First-principles data

[RPBE] V_O near an interface of the La-doped HfO₂/SiO₂/Si(001) stack, 4.8 Å into the amorphous HfO2 from interface 2, the first interface of SiO2 with HfO2, total charge 0, reaction: the O vacancy + H2 → 2 H on its cations (remark: one path at one site in one model; the reactants have a lower arrangement; not checked against measurements): energy barrier from the initial state to the transition state = 0.24 eV, E_FS − E_IS = -1.90 eV
[HSE06 ΔSCF on r2SCAN+rVV10 geometries] hydroxylated monoclinic ZrO2(-111), with 4.5 bridging OH per nm², C atom (bonded to 3 H and C) of intact adsorbed BuNH2, coverage 0.75 per nm² (remark: its lab check passed, but had no case like this; a bond of the surface opens): C 1s binding energy (referenced to the vacuum level of the adsorbate-free surface, calibrated to one measured line) = 289.49 eV
[r²SCAN] Co (space group No. 194), under [10-11] uniaxial tensile stress: true tensile stress σ at ε = 1% = 1.58 GPa, true tensile stress σ at ε = 2.5% = 4.29 GPa, true tensile stress σ at ε = 3.8% = 6.16 GPa, true tensile stress σ at ε = 4.4% = 6.92 GPa, true tensile stress σ at ε = 5% = 7.60 GPa, true tensile stress σ at ε = 5.6% = 8.03 GPa
[HSE06-D3(BJ)//r2SCAN+rVV10 with a ωB97M-V cluster correction] (0001) face of β-Si₃N₄ bearing 6.0 NH₂ and 6.0 NH per 100 Å², reaction N-H* + Mg(EtCp)2 → N-Mg(EtCp)* + EtCpH (first ligand exchange), calculated in a cell of 1.50 square nanometers (remark: not checked against measurements): E_rxn (non-interacting reactants to non-interacting products) = -0.11 eV, reaction energy ΔE from non-interacting reactants to adsorbed products, desorption not included = -0.06 eV
[PBEsol ΔSCF on r2SCAN geometries] wurtzite AlN (space group P63mc), Pd on Al's site, charge -3, atom: N with 3 Al at 1.79 to 1.80 Å and 1 Pd at 2.19 Å, 2.2 Å from the defect (remark: such values missed their lab check): N 1s XPS chemical shift relative to the defect-free host = -2.46 eV
[HSE06] α-Al₂O₃ (space group No. 167), Mg–Cl defect pair (Mg(Al)–Cl(O)), charge +1, spin 1/2, about C1 symmetry, nucleus: O with 3 Al at 1.85 to 1.96 Å and 1 Mg at 2.22 Å, 2.65 Å from the atom with the most spin (remark: this charge is never the stable one): isotropic hyperfine parameter a for ¹⁷O = -4.37 MHz, anisotropic part b of the ¹⁷O hyperfine interaction (A∥ = a_iso + 2b) = -5.20 MHz, oxygen-17 quadrupole coupling constant (QCC) = 2.94 MHz, EFG asymmetry parameter η = 0.21, spin-up minus spin-down electron count in the atom's Voronoi cell = 0.028 electrons, s contribution to the site's PAW-sphere spin magnetisation = 0.001 electrons
[r2SCAN+rVV10//rev-vdW-DF2] reaction MoH2Cp2* + H* → MoHCp2* + H2* on Si-terminated tetragonal MoSi2(112) precovered with 7.3 H per nm², 1.65 nm² of surface per periodic cell (remark: the same calculation in rev-vdW-DF2 missed its lab check on clean surfaces' barriers; the surface itself rearranges): E_TS − E_IS, with the reactants adsorbed separately as the initial state = 1.22 eV
[r2SCAN+rVV10] initially clean, siloxane-terminated α-quartz SiO₂(0001) surface after adsorption of 3.5 HCl molecules per nm², simulation cell with a 1.44 nm² cross-section parallel to the surface (remark: a rebuilt layer, which a real surface needn't reach): shift of the vacuum level from the unmodified surface, relative to the potential deep in the slab = -0.59 eV
[DD-r2SCAN] cubic Y2O3 (space group Ia-3), Ca on Y's site next to F on O's site, in its lowest form at each charge (remark: the supercell may bias an open shell's anisotropy; not checked against measurements): minimum dE_f/dε over defect orientations for biaxial tensile strain in the (001) plane, q = -1, E_F at the VBM = -54 meV/%, biaxial strain coefficient of the defect formation energy ((001) plane, tensile positive), highest value over all orientations, charge state -1, Fermi energy at the valence-band edge = -41 meV/%, minimum ∂E_form/∂ε over orientations, uniaxial tension along [110] with lateral relaxation, charge state -1, Fermi level at E_v = -31 meV/%, max ∂E_form/∂ε for [110] uniaxial stress, tension positive, maximum taken over orientations, charge state q = -1, ε_F = VBM = -9 meV/%
[r2SCAN on HSE06 geometries] bixbyite In₂O₃, Mo–Ga defect pair (Mo(In)–Ga(In)), charge +1, spin 1, on the In site with 6 O at a mean 2.18 Å and the In site with 6 O at a mean 2.19 Å, about C1 symmetry, nucleus: In with 6 O at 2.12 to 2.25 Å, 3.32 Å from the atom with the most spin (remark: the isotropic part lacks core polarization): Fermi contact hyperfine parameter a of ¹¹⁵In = 143 MHz, anisotropic ¹¹⁵In hyperfine interaction constant b (A∥ = a + 2b) = 1.83 MHz
[r2SCAN molecular dynamics] rearranged form of bare monoclinic HfO2(001), then modified (O replaced by S: 11.4 per nm²), recoil ejection of S from the surface, kick along the outward normal to the S atom, which has 6 S-Hf bonds to the surface and lies 1.84 Å below the highest atom, 1.06 nm² cell at 0 K, one trajectory after a recoil of 10.09 eV: potential energy gained by the system at time 6.99 fs = 0.60 eV, potential energy gained by the system at time 14.35 fs = 1.81 eV, potential energy gained by the system at time 21.02 fs = 3.09 eV, potential energy gained by the system at time 30.2 fs = 4.63 eV, potential energy gained by the system at time 41.37 fs = 5.99 eV, potential energy gained by the system at time 52.92 fs = 7.09 eV
[LDA] Y,H-codoped monoclinic Hf₀.₅Zr₀.₅O₂ (P21/c) with Y on 6.25% of cation sites and H on 3.12% of anion sites, fully relaxed Hf₁₅Zr₁₅Y₂O₆₂H₂ supercell, one special quasi-random structure (remark: not checked against measurements): ΔE relative to the polar Pca2_1 phase = -35.7 meV per formula unit
[HSE06 on r2SCAN geometries] amorphous oxide of In and Zn in the atomic ratio 1:5, O atom (bonded to 1 In and 3 Zn; 3.61 Å from the defect) at an O vacancy with one H 2.3 Å away (charge -1; as H on metal; the missing O was bonded to 1 In and 4 Zn; the metals nearest to the vacant site are Zn at 1.5 Å, Zn at 1.7 Å, Zn at 2.0 Å, Zn at 2.4 Å and In at 2.4 Å) (remark: such values missed their lab check; a learned potential made the glass; it may ionize in a larger cell; metals trap two of the electrons, and in HSE06 such forms are almost never as stable as charge +1): nuclear quadrupole coupling constant C_Q of ¹⁷O = 2.80 MHz
[HSE06] ordered In₀.₇₅Al₀.₂₅As (space group No. 215), Sr substitutional on Al (Sr(Al)), atomically ordered alloy: r_min(Sr–As), charge state q = 0 = 2.92 angstrom, Sr dopant offset from the lattice site at q = 0 = 0.60 angstrom, r_min(Sr–As), charge state q = -1 = 2.90 angstrom, Sr dopant offset from the lattice site at q = -1 = 0.41 angstrom
[r2SCAN+rVV10] H-passivated Si(100)-2×1 surface made up of H–Si–Si–H dimers, band of the bend of CH bonded to two C and Ru (mixed with the C-C stretch of CH bonded to two C and Ru; the 2nd highest in wavenumber of 5 such; 2 modes per cell) at the reacting site after the step Si-H* + Ru(EtCp)(dmpd) → Si-Ru(EtCp)* + Hdmpd (dmpd = 2,4-dimethylpentadienyl), cell covering 1.2 square nanometres (remark: the product may have lower forms): participation of the named motion in the band = 44 %
[HSE06 (relaxed in HSE06)] fluorine substituting for oxygen in amorphous InGaZnO₄ with a low density of 5.24 g/cm³, O site originally coordinated by two Zn (1.99, 2.00 Å) and two In (2.05, 2.16 Å), Fermi level at the CBM, relative to ½F₂ and ½O₂ (remark: a learned potential made the glass; not checked against measurements; one site in one model; includes a lasting rearrangement of the glass): charged-state formation energy (q = +1) = -1.07 eV
[PBEsol] W (space group No. 229), solute Mo on the (110) surface, stepped (5 4 -1) surface without reconstruction, 11.6 Å terraces, step edges parallel to [1-11] and decorated with Mo adatoms 8.2 Å apart: atomic magnetic moment of molybdenum = 0.0 μ_B
[rev-vdW-DF2 with HSE06 band edges] ordered AlSb₀.₁₂₅As₀.₈₇₅ (space group No. 216), Bi substitutional on Sb (Bi(Sb)), atomically ordered alloy, each species in equilibrium with its pure elemental phase (remark: not checked against measurements): defect formation energy at mid-gap = 0.71 eV, favored charge state for the Fermi level at the gap center = 0.00 e
[HSE06 (relaxed in HSE06)] interstitial H in amorphous In-Hf-Zn oxide (In:Hf:Zn = 3:1:2), mean over sites, Fermi level at the conduction band minimum, against ½H2 (remark: a learned potential made the glass; not checked against measurements; some of its traps are shallow in r2SCAN, and may ionise in a larger cell): charged-state formation energy (q = -1) = 0.33 eV
[r2SCAN+rVV10//rev-vdW-DF2] reaction Rh(hfac)(CO)2* → Rh(CO)2* + hfac* on Rh(111) precovered with 10.2 Si per nm², 1.57 nm² cell, hfac: hexafluoroacetylacetonate (remark: the same calculation in rev-vdW-DF2 missed its lab check on clean surfaces' barriers; the slab's lower magnetic state isn't used; it binds differently on the clean surface): transition-state destabilization relative to the clean surface, both energies referenced to the gas (positive = less stable) = -0.19 eV
[ωB97X-D3(BJ)] gas-phase reaction Ru(C2H5)Cp(CO)2 + Si(OH)(OSiH3)3 → Ru(OSi(OSiH3)3)Cp(CO)2 + C2H6, second reactant: a molecular model of a lone silanol; surface modeled: silica: S(TS) − ΣS(isolated starting reactants) at 298 K and 1 bar for step 1 of 2 on the singlet path = -213.3 J/(mol K), vibrational zero-point term in H(TS) − H(separated reactants) for elementary step 1 of 2 along the singlet route = -7.8 kJ mol⁻¹
[DD-PBE0 on HSE06 geometries] wurtzite ZnO (space group P63mc), Cr on Zn's site, charge +1, spin 3/2, about Cs symmetry, nucleus: O with 1 Cr at 1.88 Å and 3 Zn at 2.03 to 2.05 Å, 1.88 Å from the atom with the most spin: isotropic hyperfine parameter a for ¹⁷O = 1.73 MHz, anisotropic part b of the ¹⁷O hyperfine interaction (A∥ = a_iso + 2b) = 3.09 MHz, oxygen-17 quadrupole coupling constant (QCC) = -1.49 MHz, spin-up minus spin-down electron count in the atom's Voronoi cell = 0.035 electrons
[PBEsol ΔSCF on r2SCAN geometries] CdTe, H–vacancy defect pair (Hᵢ–V(Te)), charge -1, atom: Te with 4 Cd at 2.82 to 3.25 Å, 4.3 Å from the defect (remark: such values missed their lab check, which had only other elements): Te 3d XPS chemical shift relative to the defect-free host = -0.32 eV
[r²SCAN] F-43m ZnTe host with gallium incorporated at 1.56% of the zinc lattice positions (2.8×10²⁰ cm⁻³), periodically repeated neutral impurity, at the pure host's r2SCAN+rVV10 lattice constants, SOC not included (remark: not checked against measurements; its carriers are neither clearly free nor bound): CB velocity ratio (doped/undoped, corrected for zone folding, at the E_F expected for 1 e⁻ per dopant) = 0.99, fraction of spectral weight remaining in the unfolded conduction band at the one-electron-per-dopant filling level = 92 %, Ga-projected weight of the conduction band at the E_F expected for one electron per dopant = 0.5 %, pre-doping CB weight on the replaced atom at E_F for 1 e⁻ per dopant = 0.8 %